DFT results

Sc2BiAsO6 (R3m) / DSH / calculated smallest direct gap 6.043 eV